Relaxed structures from a DFT study of these cases:
- atomic N on the Cu(110) surface; 1.8 N atoms/nm²
- subsurface interstitial N under the Cu(110) surface; 1.8 N atoms/nm²
- inward diffusion of N at the Cu(110) surface; 1.8 N atoms/nm²
- outward diffusion of N at the Cu(110) surface; 1.8 N atoms/nm²
- the transition state for diffusion of N into the Cu(110) surface; 1.8 N atoms/nm²

They can include metastable forms, forms that only their symmetry keeps from distorting, and reference structures, such as a clean host or a free molecule. Many lattices were held, and may come from another functional. Learned potentials proposed many of the starting structures, and made any amorphous part.

A slab (54 Cu and 1 N atoms), relaxed in rev-vdW-DF2 with the first 18 atoms held:
55
Lattice="7.6515 0 0 -2.5505 7.2139 0 0 0 23.7" pbc="T T F"
Cu 0 0 5.5
Cu 3.401 1.202 5.5
Cu -0.85 2.405 5.5
Cu 2.551 3.607 5.5
Cu -1.7 4.809 5.5
Cu 1.7 6.012 5.5
Cu 5.526 0.601 6.775
Cu 1.275 1.803 6.775
Cu 4.676 3.006 6.775
Cu 0.425 4.208 6.775
Cu 3.826 5.41 6.775
Cu -0.425 6.613 6.775
Cu 0 0 8.05
Cu 3.401 1.202 8.05
Cu -0.85 2.405 8.05
Cu 2.551 3.607 8.05
Cu -1.7 4.809 8.05
Cu 1.7 6.012 8.05
Cu 5.528 0.601 9.329
Cu 1.272 1.802 9.333
Cu 4.676 3.005 9.335
Cu 0.428 4.209 9.333
Cu 3.824 5.411 9.329
Cu -0.425 6.612 9.33
Cu 3.4 1.203 10.613
Cu -0.845 2.406 10.622
Cu 2.546 3.606 10.622
Cu 5.951 4.806 10.613
Cu 1.699 6.013 10.614
Cu -2.549 7.212 10.614
Cu 5.529 0.603 11.895
Cu 1.278 1.797 11.908
Cu 4.676 3.003 11.902
Cu 0.423 4.214 11.908
Cu 3.824 5.407 11.895
Cu -0.425 6.611 11.889
Cu 0.003 0.002 13.164
Cu 3.391 1.198 13.16
Cu -0.848 2.405 13.181
Cu 2.55 3.604 13.18
Cu -1.691 4.808 13.16
Cu 1.699 6.007 13.164
Cu 5.531 0.613 14.459
Cu 1.295 1.762 14.522
Cu 4.677 3.002 14.482
Cu 0.407 4.243 14.521
Cu 3.823 5.394 14.459
Cu -0.425 6.609 14.475
Cu 3.476 1.187 15.655
Cu 6.751 2.379 15.742
Cu 2.604 3.626 15.741
Cu 5.877 4.816 15.655
Cu 1.751 6.055 15.651
Cu 5.053 7.164 15.653
N 0.852 3.004 15.98

A slab (54 Cu and 1 N atoms), relaxed in rev-vdW-DF2 with the first 18 atoms held:
55
Lattice="7.6515 0 0 -2.5505 7.2139 0 0 0 23.7" pbc="T T F"
Cu 0 0 5.5
Cu 3.401 1.202 5.5
Cu -0.85 2.405 5.5
Cu 2.551 3.607 5.5
Cu -1.7 4.809 5.5
Cu 1.7 6.012 5.5
Cu 5.526 0.601 6.775
Cu 1.275 1.803 6.775
Cu 4.676 3.006 6.775
Cu 0.425 4.208 6.775
Cu 3.826 5.41 6.775
Cu -0.425 6.613 6.775
Cu 0 0 8.05
Cu 3.401 1.202 8.05
Cu -0.85 2.405 8.05
Cu 2.551 3.607 8.05
Cu -1.7 4.809 8.05
Cu 1.7 6.012 8.05
Cu 5.526 0.602 9.333
Cu 1.273 1.801 9.339
Cu 4.676 3.005 9.33
Cu 0.427 4.21 9.339
Cu 3.826 5.41 9.333
Cu -0.425 6.612 9.315
Cu 3.408 1.205 10.624
Cu 6.799 2.406 10.627
Cu 2.554 3.606 10.627
Cu 5.943 4.805 10.624
Cu 1.71 6.015 10.624
Cu 5.091 7.211 10.624
Cu -0.425 6.612 11.829
Cu 5.521 0.601 11.907
Cu 1.282 1.801 11.891
Cu 4.676 3.005 11.906
Cu 0.419 4.211 11.891
Cu 3.831 5.411 11.906
Cu 3.478 1.244 13.224
Cu 6.733 2.376 13.197
Cu 2.62 3.634 13.197
Cu 5.874 4.767 13.223
Cu 1.776 6.022 13.213
Cu 5.027 7.203 13.213
Cu -0.425 6.612 14.19
Cu 1.264 1.848 14.363
Cu 0.437 4.163 14.363
Cu 5.524 0.568 14.678
Cu 4.677 3.004 14.681
Cu 3.831 5.441 14.679
Cu -0.785 2.422 15.675
Cu 2.487 3.588 15.675
Cu 0.275 0.087 15.778
Cu 3.143 1.096 15.774
Cu -1.444 4.916 15.774
Cu 1.428 5.925 15.777
N -0.424 6.612 16.159

A slab (54 Cu and 1 N atoms), relaxed in rev-vdW-DF2 with the first 18 atoms held:
55
Lattice="7.6515 0 0 -2.5505 7.2139 0 0 0 23.7" pbc="T T F"
Cu 0 0 5.5
Cu 3.401 1.202 5.5
Cu -0.85 2.405 5.5
Cu 2.551 3.607 5.5
Cu -1.7 4.809 5.5
Cu 1.7 6.012 5.5
Cu 5.526 0.601 6.775
Cu 1.275 1.803 6.775
Cu 4.676 3.006 6.775
Cu 0.425 4.208 6.775
Cu 3.826 5.41 6.775
Cu -0.425 6.613 6.775
Cu 0 0 8.05
Cu 3.401 1.202 8.05
Cu -0.85 2.405 8.05
Cu 2.551 3.607 8.05
Cu -1.7 4.809 8.05
Cu 1.7 6.012 8.05
Cu 5.53 0.605 9.327
Cu 1.275 1.803 9.329
Cu 4.672 3.002 9.327
Cu 0.427 4.204 9.321
Cu 3.826 5.41 9.329
Cu -0.427 6.617 9.321
Cu -0.001 0.003 10.607
Cu 3.402 1.203 10.612
Cu 6.8 2.404 10.612
Cu 2.551 3.603 10.607
Cu 5.939 4.801 10.591
Cu 1.712 6.02 10.591
Cu 0.449 4.161 11.847
Cu -0.448 6.66 11.847
Cu 5.545 0.618 11.894
Cu 1.275 1.803 11.908
Cu 4.657 2.989 11.894
Cu 3.826 5.41 11.882
Cu -0.005 0.019 13.197
Cu 3.386 1.211 13.195
Cu -0.835 2.396 13.195
Cu 2.555 3.588 13.197
Cu 5.846 4.762 13.176
Cu 1.807 6.059 13.176
N 0 5.41 13.285
Cu 5.534 0.615 14.485
Cu 4.668 2.992 14.485
Cu 3.826 5.41 14.494
Cu 1.275 1.803 14.589
Cu 0.454 4.156 14.713
Cu -0.454 6.664 14.712
Cu 3.462 1.222 15.707
Cu 6.741 2.385 15.707
Cu 2.618 3.624 15.714
Cu 5.034 7.197 15.714
Cu 5.855 4.772 15.752
Cu 1.796 6.049 15.752

A slab (54 Cu and 1 N atoms), relaxed in rev-vdW-DF2 with the first 18 atoms held:
55
Lattice="7.6515 0 0 -2.5505 7.2139 0 0 0 23.7" pbc="T T F"
Cu 0 0 5.5
Cu 3.401 1.202 5.5
Cu -0.85 2.405 5.5
Cu 2.551 3.607 5.5
Cu -1.7 4.809 5.5
Cu 1.7 6.012 5.5
Cu 5.526 0.601 6.775
Cu 1.275 1.803 6.775
Cu 4.676 3.006 6.775
Cu 0.425 4.208 6.775
Cu 3.826 5.41 6.775
Cu -0.425 6.613 6.775
Cu 0 0 8.05
Cu 3.401 1.202 8.05
Cu -0.85 2.405 8.05
Cu 2.551 3.607 8.05
Cu -1.7 4.809 8.05
Cu 1.7 6.012 8.05
Cu 5.529 0.601 9.325
Cu 1.275 1.804 9.326
Cu 4.678 3.007 9.327
Cu 0.421 4.208 9.326
Cu 3.825 5.41 9.326
Cu -0.429 6.613 9.325
Cu 7.65 0.001 10.6
Cu 3.395 1.199 10.6
Cu 6.799 2.408 10.619
Cu 2.549 3.608 10.606
Cu 5.951 4.807 10.618
Cu 1.703 6.016 10.6
Cu 5.529 0.607 11.886
Cu 1.263 1.801 11.881
Cu 4.667 3.003 11.878
Cu 0.43 4.213 11.878
Cu 3.834 5.416 11.881
Cu -0.432 6.609 11.887
Cu 3.389 1.197 13.145
Cu 2.548 3.61 13.148
Cu 1.706 6.02 13.145
Cu 7.649 0.002 13.156
Cu -0.836 2.39 13.169
Cu 5.931 4.828 13.167
Cu 5.512 0.584 14.468
Cu 1.311 1.792 14.467
Cu 4.583 2.968 14.476
Cu 0.51 4.25 14.476
Cu 3.785 5.426 14.468
Cu -0.419 6.634 14.47
N 6.372 3.608 14.822
Cu 7.648 0.004 15.645
Cu 3.386 1.179 15.666
Cu 2.547 3.609 15.668
Cu 1.708 6.039 15.665
Cu -0.741 2.183 15.869
Cu 5.843 5.041 15.863

A slab (54 Cu and 1 N atoms), relaxed in rev-vdW-DF2 with the first 18 atoms held:
55
Lattice="7.6515 0 0 -2.5505 7.2139 0 0 0 23.7" pbc="T T F"
Cu 0 0 5.5
Cu 3.401 1.202 5.5
Cu -0.85 2.405 5.5
Cu 2.551 3.607 5.5
Cu -1.7 4.809 5.5
Cu 1.7 6.012 5.5
Cu 5.526 0.601 6.775
Cu 1.275 1.803 6.775
Cu 4.676 3.006 6.775
Cu 0.425 4.208 6.775
Cu 3.826 5.41 6.775
Cu -0.425 6.613 6.775
Cu 0 0 8.05
Cu 3.401 1.202 8.05
Cu -0.85 2.405 8.05
Cu 2.551 3.607 8.05
Cu -1.7 4.809 8.05
Cu 1.7 6.012 8.05
Cu 5.534 0.608 9.327
Cu 1.268 1.794 9.327
Cu 4.685 2.998 9.327
Cu 0.406 4.198 9.321
Cu 3.845 5.418 9.321
Cu -0.434 6.616 9.328
Cu 2.583 3.535 10.55
Cu 0.009 0.011 10.624
Cu 3.401 1.197 10.629
Cu 6.792 2.391 10.624
Cu 5.948 4.807 10.62
Cu 1.673 6.076 10.552
Cu 5.535 0.623 11.934
Cu 1.266 1.782 11.935
Cu 4.703 2.991 11.934
Cu 0.306 4.163 11.941
N 2.125 4.803 11.942
Cu 3.94 5.457 11.942
Cu -0.453 6.622 11.932
Cu 0.012 0.012 13.23
Cu 3.402 1.201 13.22
Cu 6.791 2.388 13.232
Cu 5.948 4.805 13.246
Cu 2.582 3.53 13.31
Cu 1.674 6.087 13.305
Cu 5.53 0.605 14.567
Cu 1.276 1.796 14.563
Cu 4.685 2.995 14.571
Cu 0.415 4.198 14.59
Cu 3.839 5.416 14.596
Cu -0.431 6.612 14.565
Cu 0.011 0.005 15.718
Cu 3.399 1.195 15.716
Cu 6.801 2.395 15.721
Cu -1.698 4.806 15.721
Cu 1.699 6.006 15.749
Cu 2.553 3.604 15.75

A slab (54 Cu and 1 N atoms), relaxed in rev-vdW-DF2 with the first 18 atoms held:
55
Lattice="7.6515 0 0 -2.5505 7.2139 0 0 0 23.7" pbc="T T F"
Cu 0 0 5.5
Cu 3.401 1.202 5.5
Cu -0.85 2.405 5.5
Cu 2.551 3.607 5.5
Cu -1.7 4.809 5.5
Cu 1.7 6.012 5.5
Cu 5.526 0.601 6.775
Cu 1.275 1.803 6.775
Cu 4.676 3.006 6.775
Cu 0.425 4.208 6.775
Cu 3.826 5.41 6.775
Cu -0.425 6.613 6.775
Cu 0 0 8.05
Cu 3.401 1.202 8.05
Cu -0.85 2.405 8.05
Cu 2.551 3.607 8.05
Cu -1.7 4.809 8.05
Cu 1.7 6.012 8.05
Cu 5.525 0.605 9.322
Cu 1.279 1.806 9.328
Cu 4.676 3.005 9.33
Cu 0.421 4.204 9.328
Cu 3.827 5.406 9.321
Cu -0.426 6.611 9.33
Cu 0.012 0.006 10.592
Cu 3.4 1.203 10.608
Cu -0.849 2.404 10.613
Cu 2.549 3.605 10.613
Cu 5.951 4.803 10.608
Cu 1.688 6.002 10.591
Cu 5.502 0.643 11.849
Cu 3.848 5.362 11.849
Cu 1.294 1.817 11.895
Cu 4.675 3.002 11.91
Cu 0.405 4.189 11.896
Cu -0.425 6.609 11.884
Cu 0.106 0.044 13.178
Cu 3.397 1.218 13.199
Cu 6.785 2.41 13.198
Cu 2.566 3.594 13.198
Cu 5.953 4.785 13.199
Cu 1.595 5.959 13.177
N 3.401 6.61 13.291
Cu 1.283 1.813 14.487
Cu 0.416 4.189 14.486
Cu -0.425 6.607 14.494
Cu 4.675 3 14.594
Cu 5.497 0.646 14.721
Cu 3.854 5.355 14.719
Cu 3.331 1.178 15.718
Cu -0.788 2.42 15.71
Cu 2.489 3.583 15.71
Cu -1.632 4.823 15.717
Cu 0.1 0.034 15.755
Cu 1.601 5.966 15.755

A slab (54 Cu and 1 N atoms), relaxed in rev-vdW-DF2 with the first 18 atoms held:
55
Lattice="7.6515 0 0 -2.5505 7.2139 0 0 0 23.7" pbc="T T F"
Cu 0 0 5.5
Cu 3.401 1.202 5.5
Cu -0.85 2.405 5.5
Cu 2.551 3.607 5.5
Cu -1.7 4.809 5.5
Cu 1.7 6.012 5.5
Cu 5.526 0.601 6.775
Cu 1.275 1.803 6.775
Cu 4.676 3.006 6.775
Cu 0.425 4.208 6.775
Cu 3.826 5.41 6.775
Cu -0.425 6.613 6.775
Cu 0 0 8.05
Cu 3.401 1.202 8.05
Cu -0.85 2.405 8.05
Cu 2.551 3.607 8.05
Cu -1.7 4.809 8.05
Cu 1.7 6.012 8.05
Cu 5.53 0.604 9.327
Cu 1.27 1.802 9.326
Cu 4.681 3.005 9.333
Cu 0.422 4.205 9.331
Cu 3.822 5.409 9.321
Cu -0.424 6.615 9.322
Cu 3.403 1.204 10.602
Cu 6.796 2.407 10.645
Cu 2.55 3.603 10.603
Cu -1.699 4.81 10.604
Cu 1.702 6.014 10.606
Cu 5.099 7.211 10.598
Cu 5.54 0.605 11.892
Cu 1.26 1.802 11.866
Cu 4.684 3.008 11.896
Cu 0.421 4.204 11.892
Cu 3.819 5.409 11.869
Cu -0.423 6.621 11.875
Cu 3.453 1.198 13.141
Cu 5.916 4.833 13.11
Cu 5.072 7.203 13.15
Cu 2.572 3.609 13.154
Cu 1.706 5.995 13.155
Cu 6.779 2.385 13.271
Cu 1.365 1.74 14.324
Cu 0.397 4.206 14.44
Cu -0.42 6.589 14.414
Cu 5.499 0.565 14.516
Cu 3.793 5.41 14.491
Cu 4.629 2.98 14.551
N 6.449 3.135 15.24
Cu 0.055 0.023 15.633
Cu 1.663 5.982 15.64
Cu 3.308 1.147 15.673
Cu 2.464 3.546 15.659
Cu 5.906 4.908 15.665
Cu 0.185 2.415 16.267

A slab (54 Cu and 1 N atoms), relaxed in rev-vdW-DF2 with the first 18 atoms held:
55
Lattice="7.6515 0 0 -2.5505 7.2139 0 0 0 23.7" pbc="T T F"
Cu 0 0 5.5
Cu 3.401 1.202 5.5
Cu -0.85 2.405 5.5
Cu 2.551 3.607 5.5
Cu -1.7 4.809 5.5
Cu 1.7 6.012 5.5
Cu 5.526 0.601 6.775
Cu 1.275 1.803 6.775
Cu 4.676 3.006 6.775
Cu 0.425 4.208 6.775
Cu 3.826 5.41 6.775
Cu -0.425 6.613 6.775
Cu 0 0 8.05
Cu 3.401 1.202 8.05
Cu -0.85 2.405 8.05
Cu 2.551 3.607 8.05
Cu -1.7 4.809 8.05
Cu 1.7 6.012 8.05
Cu 5.531 0.606 9.332
Cu 1.269 1.801 9.325
Cu 4.682 3.005 9.327
Cu 0.422 4.207 9.327
Cu 3.821 5.412 9.319
Cu -0.423 6.614 9.326
Cu 3.402 1.202 10.603
Cu 2.547 3.606 10.586
Cu 5.95 4.809 10.602
Cu 1.705 6.018 10.62
Cu 5.099 7.209 10.608
Cu 6.796 2.412 10.65
Cu 5.556 0.613 11.909
Cu 1.245 1.798 11.86
Cu 4.68 2.999 11.878
Cu 0.417 4.214 11.884
Cu 3.83 5.409 11.868
Cu -0.425 6.614 11.884
Cu 3.457 1.152 13.129
Cu 2.56 3.608 13.104
Cu 5.921 4.805 13.124
Cu 1.782 6.044 13.18
Cu 5.061 7.192 13.178
Cu 6.771 2.406 13.315
Cu 1.375 1.705 14.299
Cu 0.509 4.205 14.369
Cu -0.388 6.496 14.407
Cu 4.462 2.975 14.462
Cu 3.829 5.405 14.528
Cu 5.604 0.669 14.794
N 6.055 2.548 15.395
Cu 6.028 4.537 15.594
Cu 3.243 1.081 15.687
Cu 2.402 3.508 15.697
Cu 1.691 5.964 15.659
Cu -2.334 7.071 15.669
Cu 0.102 2.435 16.134
